With optB88-vdW on rev-vdW-DF2 geometries, we obtain for an ordered monolayer of the alcohol C18H38O (R-OH → RO* + ½ H2, R = octadecyl) on (110) face of bare tantalum (packing density 3.72 molecules/nm², 2 per supercell) (remark: not checked against measurements) a ΔE_rxn per molecule (vs uncoated surface + gas, negative if favourable) of -4.31 eV.
With BEEF-vdW on rev-vdW-DF2 geometries, we obtain for an ordered monolayer of the sulfonic acid C8H18O3S (R-SO3H → RSO3* + H*, R = octyl, H* on a surface anion) on adsorbate-free AlN(101̄0) (packing density 4.32 molecules/nm², 2 per supercell) (remark: not checked against measurements) a ΔE_rxn per molecule (vs uncoated surface + gas, negative if favourable) of -4.58 eV.
With BEEF-vdW on rev-vdW-DF2 geometries, we obtain for an ordered monolayer of the carboxylic acid C12H25NO2 (R-COOH → RCOO* + H*, R = 11-aminoundecyl, H* on a surface anion) on rutile TiO₂, clean (110) surface (packing density 5.23 molecules/nm², 2 per supercell) (remark: not checked against measurements; sensitive to the slab's thickness; not every molecule is bonded to the surface; protons moved, so the layer isn't quite the equation's product) a ΔE_rxn per molecule (vs uncoated surface + gas, negative if favourable) of -1.68 eV.
With optB88-vdW on rev-vdW-DF2 geometries, we obtain for an ordered monolayer of the sulfonic acid C18H38O3S (R-SO3H → RSO3* + H*, R = octadecyl, H* on a surface anion) on unpassivated (101̄0) face of wurtzite ZnO (packing density 3.98 molecules/nm², 2 per supercell) (remark: not checked against measurements) a ΔE_rxn per molecule (vs uncoated surface + gas, negative if favourable) of -4.77 eV.